Crystal  Symmetry  Theory  Volume-normalized absorption cross section of a small nanosphere in water (400–700 nm) [μm²/μm³]  Volume-normalized absorption cross section of a small nanosphere in water (700–1350 nm) [μm²/μm³]
CoRhPd<sub>2</sub>As<sub>2</sub>  P-4m2  r2SCAN  14  4.0
CuAuGe  P4/nmm  r2SCAN  12  3.3
AuSn<sub>3</sub>P  P2<sub>1</sub>/m  r2SCAN+rVV10  15  4.2
ZrTiAl  P6<sub>3</sub>/mmc  r2SCAN  13  4.7
ScAgIn<sub>2</sub>  P4/mmm  r2SCAN  16  6.4
Er<sub>2</sub>ReC<sub>2</sub>  Pnma  r2SCAN  15  6.6
YIrGa<sub>4</sub>  Cmcm  r2SCAN  13  4.5
Sr<sub>2</sub>NiAuP<sub>2</sub>  P-6m2  r2SCAN  20  9.3
AgTe3  I4/mmm  r2SCAN+rVV10  17  1.8
LaIrP  P213  r2SCAN  14  3.9
Sr2Ag3Al5  Ibam  r2SCAN  23  5.3
Sr<sub>2</sub>Au<sub>4</sub>InGa<sub>3</sub>  P-4m2  r2SCAN  26  4.8
CaRh<sub>6</sub>SiAs<sub>3</sub>  P-6m2  r2SCAN  13  4.8
Sr<sub>3</sub>Sn<sub>2</sub>Si<sub>2</sub>  Immm  r2SCAN  10  13
Ag<sub>3</sub>Sc<sub>3</sub>SnSe<sub>8</sub>  R-3m  r2SCAN  5.4  0.80
Y2NiAu3Ga4  P-4m2  r2SCAN  21  6.0
Ca<sub>2</sub>Ir<sub>2</sub>ZnGa<sub>3</sub>  Cm  r2SCAN  21  5.6
NdPtSb  P6<sub>3</sub>mc  r2SCAN  16  3.4
La2Au2Zn  C2/m  r2SCAN  29  4.6
BiPt<sub>2</sub>O<sub>4</sub>  I4<sub>1</sub>/a  r2SCAN  8.9  16
Pt<sub>9</sub>In<sub>2</sub>Sn  P4/mmm  r2SCAN  11  2.7
ScMoAl2  Immm  r2SCAN  11  3.0
Ca<sub>3</sub>Cu<sub>3</sub>Zn  C2/m  r2SCAN  34  4.5
CaGa  Cmcm  r2SCAN  27  4.1